{"compound": "NaTlHg2Cl8", "space_group": "P-1", "method": "r2SCAN+rVV10 shifted to the HSE06 gap", "refractive index extrapolated to infinite wavelength": 1.94, "ion-clamped dielectric constant": 3.77, "n(589 nm)": 2.02, "static electronic birefringence": 0.178, "birefringence at 589 nm": 0.198, "Abbe no.": 15}
{"compound": "Fr3AmSb2O6", "space_group": "P-3m1", "method": "r2SCAN shifted to the HSE06 gap", "refractive index extrapolated to infinite wavelength": 1.87, "ion-clamped dielectric constant": 3.48, "n(589 nm)": 1.91, "static electronic birefringence": 0.079, "birefringence at 589 nm": 0.099, "Abbe no.": 20}